Simulation summary

Calculations on Mg5Ta3N8 (space group R-3m) with r2SCAN yield a shear modulus G of 157 GPa, a modulus of elasticity of 377 GPa, a Poisson coefficient of 0.20, a ρ_calc of 7.78 g/cc, a K of 212 GPa and a universal elastic anisotropy index of 0.25. With r2SCAN, we obtain for TmAu3Al7 (space group R-3c, no. 167) a shear modulus G of 68.4 GPa, a modulus of elasticity of 171 GPa, a Poisson coefficient of 0.25, a ρ_calc of 8.10 g/cc, a K of 115 GPa and a universal elastic anisotropy index of 0.22. With r2SCAN, we obtain for BaCaLa2Ru (space group P4/mmm, no. 123) a shear modulus G of 17.1 GPa, a modulus of elasticity of 43.8 GPa, a Poisson coefficient of 0.28, a ρ_calc of 4.95 g/cc, a K of 32.3 GPa and a universal elastic anisotropy index of 0.36. Calculations on Ba2MnScTe5 (space group Cmc21, no. 36) with r²SCAN+rVV10 yield a shear modulus G of 14.0 GPa, a modulus of elasticity of 36.8 GPa, a Poisson coefficient of 0.31, a ρ_calc of 5.51 g/cc, a K of 31.6 GPa and a universal elastic anisotropy index of 1.4. Calculations on Sc2OCl2 (space group C2/m) with r²SCAN+rVV10 yield a shear modulus G of 20.7 GPa, a modulus of elasticity of 52.3 GPa, a Poisson coefficient of 0.27, a ρ_calc of 3.00 g/cc, a K of 32.2 GPa and a universal elastic anisotropy index of 3.7. Calculations on In2AsP (space group I-42d) with r²SCAN+rVV10 yield a shear modulus G of 31.2 GPa, a modulus of elasticity of 80.7 GPa, a Poisson coefficient of 0.29, a ρ_calc of 5.20 g/cc, a K of 65.2 GPa and a universal elastic anisotropy index of 0.69. With r2SCAN, we obtain for YAlO3 (space group Cmcm, no. 63) a shear modulus G of 63.6 GPa, a modulus of elasticity of 163 GPa, a Poisson coefficient of 0.28, a ρ_calc of 4.25 g/cc, a K of 116 GPa and a universal elastic anisotropy index of 1.2. In the lab, YAlO3 (GdFeO3-type perovskite, Pnma) shows a bulk modulus of 192 GPa (isothermal, from high-pressure compression). In the lab, YAlO3 (Pnma) shows a density of 5.37 g/cm³ (298 K, Ce-activated). Calculations on Sc3Hf2TaN6 (space group C2/m, no. 12) with r2SCAN yield a shear modulus G of 182 GPa, a modulus of elasticity of 441 GPa, a Poisson coefficient of 0.21, a ρ_calc of 9.32 g/cc, a K of 255 GPa and a universal elastic anisotropy index of 0.07. Calculations on SrVO3Cl (space group Pnma) with r2SCAN yield a shear modulus G of 29.1 GPa, a modulus of elasticity of 75.9 GPa, a Poisson coefficient of 0.31, a ρ_calc of 3.99 g/cc, a K of 63.3 GPa and a universal elastic anisotropy index of 1.6. With r²SCAN+U+rVV10, we obtain for FeF4 (space group P21/c, no. 14) a shear modulus G of 20.0 GPa, a modulus of elasticity of 49.1 GPa, a Poisson coefficient of 0.23, a ρ_calc of 3.70 g/cc, a K of 26.2 GPa and a universal elastic anisotropy index of 3.7. With r2SCAN, we obtain for Ag4AuIn (space group C2/m, no. 12) a shear modulus G of 25.3 GPa, a modulus of elasticity of 70.2 GPa, a Poisson coefficient of 0.39, a ρ_calc of 11.4 g/cc, a K of 104 GPa and a universal elastic anisotropy index of 1.9. With r2SCAN, we obtain for BaTi4N6 (space group Cmcm, no. 63) a shear modulus G of 114 GPa, a modulus of elasticity of 289 GPa, a Poisson coefficient of 0.26, a ρ_calc of 5.43 g/cc, a K of 202 GPa and a universal elastic anisotropy index of 0.24. Calculations on WPdAu (space group P4/nmm, no. 129) with r2SCAN yield a shear modulus G of 44.0 GPa, a modulus of elasticity of 123 GPa, a Poisson coefficient of 0.40, a ρ_calc of 16.8 g/cc, a K of 200 GPa and a universal elastic anisotropy index of 3.3. With r2SCAN, we obtain for CrPd14Sn (space group P4/mmm) a shear modulus G of 47.2 GPa, a modulus of elasticity of 130 GPa, a Poisson coefficient of 0.38, a ρ_calc of 11.4 g/cc, a K of 176 GPa and a universal elastic anisotropy index of 1.7. With r2SCAN, we obtain for Zr6NiRu5 (space group Immm, no. 71) a shear modulus G of 76.1 GPa, a modulus of elasticity of 200 GPa, a Poisson coefficient of 0.31, a ρ_calc of 8.93 g/cc, a K of 180 GPa and a universal elastic anisotropy index of 0.15. With r2SCAN, we obtain for InNbO4 (space group Cmcm, no. 63) a shear modulus G of 36.4 GPa, a modulus of elasticity of 94.0 GPa, a Poisson coefficient of 0.29, a ρ_calc of 5.09 g/cc, a K of 69.3 GPa and a universal elastic anisotropy index of 0.77. In the lab, InNbO4 (wolframite, P2/c) shows a bulk modulus of 179 GPa.